Calculated properties

GGA-PBEsol gives a (11-20)-oriented surface of trigonal SrCeO3 (space group No. 156) (film 3.8 angstroms in thickness) a ⟨dNN⟩ of 2.146 Å, a slab thickness between the outermost nuclei of 2.270 Å and a min. internuclear distance of 2.075 Å.
GGA-PBE predicts that a (100)-oriented surface of monoclinic CoPtGeSi (space group No. 4) (film 9.6 angstroms in thickness) has a ⟨dNN⟩ of 2.383 Å, a slab thickness between the outermost nuclei of 7.994 Å and a min. internuclear distance of 2.325 Å.
r²SCAN predicts that a (11-20)-oriented surface of wurtzite MgSe (space group No. 186) (film 4.2 angstroms in thickness) has a ⟨dNN⟩ of 2.498 Å, a slab thickness between the outermost nuclei of 2.406 Å and a min. internuclear distance of 2.498 Å.
GGA-PBEsol gives a (010)-oriented surface of marcasite-type RuSb2 (film 10.0 angstroms in thickness) a ⟨dNN⟩ of 2.573 Å, a slab thickness between the outermost nuclei of 8.703 Å and a min. internuclear distance of 2.492 Å.
DFT-LDA predicts that a (100)-oriented surface of orthorhombic HfZrC (space group No. 31) (film 6.6 angstroms in thickness) has a ⟨dNN⟩ of 2.154 Å, a slab thickness between the outermost nuclei of 4.825 Å and a min. internuclear distance of 2.101 Å.
GGA-PBE predicts that a (100)-oriented surface of R-Nb2O5 (film 6.5 angstroms in thickness) has a ⟨dNN⟩ of 1.854 Å, a slab thickness between the outermost nuclei of 4.611 Å and a min. internuclear distance of 1.784 Å.
r²SCAN predicts that a (001)-oriented surface of tetragonal scheelite BiVO4 (film 8.7 angstroms in thickness) has a ⟨dNN⟩ of 1.830 Å and a slab thickness between the outermost nuclei of 7.503 Å.
PBE+D3(BJ) gives a sheet of PtS2 (space group P-3m1) (2 layers) a ⟨dNN⟩ of 2.391 Å, a thickness t measured between outermost atomic centres of 7.242 Å and an average spacing between neighboring layers of 4.780 Å.
GGA-PBE gives the (110) surface of zinc-blende CdTe (space group F-43m) (4.7 Å film) a ⟨dNN⟩ of 2.774 Å, a slab thickness between the outermost nuclei of 2.828 Å and a min. internuclear distance of 2.774 Å.
GGA-PBEsol predicts that a (001)-oriented surface of orthorhombic HfTa2Si6 (space group No. 21) (film 19.9 angstroms in thickness) has a ⟨dNN⟩ of 2.588 Å, a slab thickness between the outermost nuclei of 17.88 Å and a min. internuclear distance of 2.551 Å.
GGA-PBE gives a (10-10)-oriented surface of hexagonal Ta2NbN3 (space group No. 189) (film 17.7 angstroms in thickness) a ⟨dNN⟩ of 2.192 Å, a slab thickness between the outermost nuclei of 16.06 Å and a min. internuclear distance of 2.046 Å.
GGA-PBEsol gives a (100)-oriented surface of monoclinic NbWSi4 (space group No. 12) (film 16.0 angstroms in thickness) a ⟨dNN⟩ of 2.583 Å, a slab thickness between the outermost nuclei of 14.37 Å and a min. internuclear distance of 2.527 Å.
GGA-PBE gives a (111)-oriented surface of L12 PtNi3 (film 8.4 angstroms in thickness) a ⟨dNN⟩ of 2.542 Å, a slab thickness between the outermost nuclei of 6.346 Å and a min. internuclear distance of 2.525 Å.
GGA-PBEsol predicts that a (11-20)-oriented surface of rhombohedral ordered Ga0.8Al0.2P (space group No. 160) (film 7.7 angstroms in thickness) has a ⟨dNN⟩ of 2.332 Å, a slab thickness between the outermost nuclei of 6.240 Å and a min. internuclear distance of 2.318 Å.
GGA-PBEsol gives a (10-10)-oriented surface of wurtzite GaSb (film 14.9 angstroms in thickness) a ⟨dNN⟩ of 2.624 Å, a slab thickness between the outermost nuclei of 13.01 Å and a min. internuclear distance of 2.569 Å.
rev-vdW-DF2 predicts that a free-standing 2D crystal of trigonal Tl3As5O9 (space group No. 157) (1L) has a ⟨dNN⟩ of 1.924 Å, a thickness t measured between outermost atomic centres of 3.137 Å and a lattice parameter a of 8.247 Å.
PBE+D3(BJ) gives a sheet of Janus SnSSe (space group P3m1) (1 layer) a ⟨dNN⟩ of 2.638 Å, a thickness t measured between outermost atomic centres of 3.082 Å and a lattice parameter a of 3.739 Å.
r²SCAN gives a (10-10)-oriented surface of 6H-ZnS (film 4.4 angstroms in thickness) a ⟨dNN⟩ of 2.179 Å, a slab thickness between the outermost nuclei of 3.876 Å and a min. internuclear distance of 2.066 Å.
GGA-PBEsol gives a (001)-oriented surface of cubic GaTa4Se8 (space group No. 216) (film 15.5 angstroms in thickness) a ⟨dNN⟩ of 2.484 Å, a slab thickness between the outermost nuclei of 13.34 Å and a min. internuclear distance of 2.437 Å.
GGA-PBEsol gives a (001)-oriented surface of rutile VO2 (film 4.2 angstroms in thickness) a ⟨dNN⟩ of 1.800 Å, a slab thickness between the outermost nuclei of 2.709 Å and a min. internuclear distance of 1.792 Å.
GGA-PBE gives a (11-20)-oriented surface of hexagonal CoFe (space group No. 187) (film 8.6 angstroms in thickness) (remark: doubtful) a ⟨dNN⟩ of 2.355 Å, a slab thickness between the outermost nuclei of 7.202 Å and a min. internuclear distance of 2.305 Å.
rev-vdW-DF2 gives a free-standing 2D crystal of monoclinic ordered Sb2Se1.5Te1.5 (space group No. 12) (1L) a ⟨dNN⟩ of 2.905 Å, a thickness t measured between outermost atomic centres of 7.304 Å, a lattice parameter a of 4.158 Å and a cell parameter along the b axis of 7.197 Å.
GGA-PBEsol gives a (100)-oriented surface of orthorhombic V3RuCo2Si3 (space group No. 44) (film 5.8 angstroms in thickness) a ⟨dNN⟩ of 2.278 Å, a slab thickness between the outermost nuclei of 4.073 Å and a min. internuclear distance of 2.192 Å.
GGA-PBE predicts that the (100) surface of HfSiO4 (space group I-4m2) (5.6 Å film) has a ⟨dNN⟩ of 1.773 Å, a slab thickness between the outermost nuclei of 4.675 Å and a min. internuclear distance of 1.629 Å.
PBE+D3(BJ) predicts that a free-standing 2D crystal of orthorhombic LiCuHf2Se5 (space group No. 63) (1L) has a ⟨dNN⟩ of 2.556 Å, a thickness t measured between outermost atomic centres of 5.383 Å, a lattice parameter a of 3.731 Å and a cell parameter along the b axis of 16.15 Å.
GGA-PBEsol predicts that a (0001) film of Ni (about 10 Å thick, with Au for the outermost Ni) has a ⟨dNN⟩ of 2.443 Å, a thickness t measured between outermost atomic centres of 8.886 Å and a substituent–host nearest-neighbor distance in the film of 2.832 Å.
PBE+D3(BJ) predicts that a free-standing 2D crystal of orthorhombic GaTeCl (space group No. 58) (1L) has a ⟨dNN⟩ of 2.362 Å, a thickness t measured between outermost atomic centres of 5.235 Å, a lattice parameter a of 4.109 Å and a cell parameter along the b axis of 5.760 Å.
r²SCAN predicts that a (100)-oriented surface of orthorhombic ordered InP0.4Sb0.6 (space group No. 44) (film 8.9 angstroms in thickness) has a ⟨dNN⟩ of 2.627 Å, a slab thickness between the outermost nuclei of 7.600 Å and a min. internuclear distance of 2.519 Å.
GGA-PBEsol predicts that the (110) surface of YCu (space group Pm-3m) (14.5 Å film) has a ⟨dNN⟩ of 2.835 Å, a slab thickness between the outermost nuclei of 12.27 Å and a min. internuclear distance of 2.785 Å.
GGA-PBE gives the (010) surface of M-YTaO4 (space group C2/c) (11.1 Å film) a ⟨dNN⟩ of 1.949 Å, a slab thickness between the outermost nuclei of 10.30 Å and a min. internuclear distance of 1.863 Å.
PBE+D3(BJ) gives a free-standing 2D crystal of monoclinic ZrPtSe2Te2 (space group No. 6) (1L) a ⟨dNN⟩ of 2.618 Å, a thickness t measured between outermost atomic centres of 3.516 Å, a lattice parameter a of 3.819 Å and a cell parameter along the b axis of 6.346 Å.
GGA-PBE gives the (100) surface of IrPdGe (space group P4/nmm) (3.9 Å film) a ⟨dNN⟩ of 2.519 Å, a slab thickness between the outermost nuclei of 2.105 Å and a min. internuclear distance of 2.511 Å.